Computed values

Q: What does r2SCAN+rVV10 with HSE06 band edges give for a film of cubic CaF2(111) on cubic CdF2(111)?
A: The valence-band offset (CaF2 minus CdF2) is -0.465 eV and the conduction-band offset (CaF2 minus CdF2) is 3.80 eV.
In the lab, the interface of CaF2 with CdF2 shows a conduction band offset of 2.9 eV (CaF2's edge is the higher, film, on Si(111), XPS).

Task: estimate the r2SCAN+rVV10 with HSE06 band edges result for a film of orthorhombic BaNb2O6(010) on orthorhombic FeP2(010).
Answer: valence-band offset (BaNb2O6 minus FeP2) -2.93 eV and conduction-band offset (BaNb2O6 minus FeP2) -0.206 eV

Task: estimate the r2SCAN+rVV10 result for cubic BaF2(111) deposited on monoclinic ZrMo2O8(20-1).
Answer: W_sep 1.18 J m-2, shortest distance across the interface 2.05 angstrom and interface dipole -2.34 eV

Task: estimate the r2SCAN+rVV10 result for hexagonal Co(0001) deposited on cubic MgO(100) (remark: this method failed a lab check: work of separation).
Answer: W_sep 0.907 J m-2

Q: What does DFT (PBEsol) give for Al30Nb3Ta2Zr4Hf (I4mm)?
A: The volumetric mass density is 5.05 g/cm^3, the signed distance to the hull of all other phases (positive above) is 23 meV per atom and the N(E_F) is 0.26 per eV per atom.

Task: estimate the r2SCAN+rVV10 result for Fm-3m CaF2(111) on Pnma YCuS2(001).
Answer: W_sep 0.360 J m-2, shortest distance across the interface 2.05 angstrom and interface dipole -0.284 eV

Q: What does r2SCAN+rVV10 give for hexagonal Ho(0001) deposited on hexagonal AlN(0001)B, coincidence cell 2 (remark: this method failed a lab check: work of separation)?
A: The W_sep is 3.43 J m-2.

Task: estimate the r2SCAN+rVV10 result for trigonal SrMg2As2(10-11) deposited on tetragonal K2PdCl4(201).
Answer: W_sep 0.301 J m-2, shortest distance across the interface 2.48 angstrom and interface dipole -0.210 eV

Task: estimate the HSE06 + SOC result for GaPSb (62.5% Sb)/AlP, (110) orientation, at the in-plane lattice constant of GaAs0.98P0.02.
Answer: conduction-band offset (AlP minus GaP0.375Sb0.625) -0.141 eV, valence-band offset (GaP0.375Sb0.625 minus AlP) 1.58 eV, calculated E_g(GaP0.375Sb0.625) 0.612 eV and calculated E_g(AlP) 2.05 eV

Task: estimate the HSE06 + SOC result for AlPSb (18.75% Sb)/AlP, (110) orientation, at the in-plane lattice constant of AlP0.8125Sb0.1875.
Answer: conduction-band offset (AlP minus AlP0.8125Sb0.1875) -0.0147 eV, valence-band offset (AlP0.8125Sb0.1875 minus AlP) 0.522 eV, calculated E_g(AlP0.8125Sb0.1875) 1.60 eV and calculated E_g(AlP) 2.11 eV

Q: What does r2SCAN+rVV10 give for Pt(001) on a Zr-terminated CaZrO3(010) substrate (remark: this method failed a lab check: a work of adhesion's change between two substrates)?
A: The W_sep is 1.88 J m-2, the effective work of adhesion min(W_sep, 2γ_metal) is 1.88 J m-2 and the equilibrium wetting angle θ_eq is 104 deg.

Task: estimate the r2SCAN+rVV10 result for a SnS2/In2Se3-tet heterobilayer.
Answer: interface binding energy 11.9 meV/Å², separation between the two sheets 3.51 angstrom and interface dipole 0.0307 eV